According to vdW-DF3-opt1, CsMg4PAs2 [P4/mmm] (-2% biaxial strain in the (100) plane) has an E(ε) − E(0) of 4.901 meV/atom and an average of the two in-plane principal stresses (tension taken as positive) of -1.564 GPa. According to PBEsol, Rb$_2$Li$_2$CaZnSe$_4$ [C222] (shear strain of +1.12% between the [010] and [001] directions) has an E(ε) − E(0) of 0.063 meV/atom and a shear stress of 0.068 GPa. According to PBEsol, brookite (titanium dioxide) (-0.8% [001] uniaxial strain) has an E(ε) − E(0) of 0.450 meV/atom and a σ$_{uniaxial}$ (tensile > 0) of -1.679 GPa. According to r²SCAN+SOC, NaZnSeH [R-3m] (-0.75% biaxial strain in the (11-20) plane) has an E(ε) − E(0) of 0.446 meV/atom and an average of the two in-plane principal stresses (tension taken as positive) of -0.526 GPa.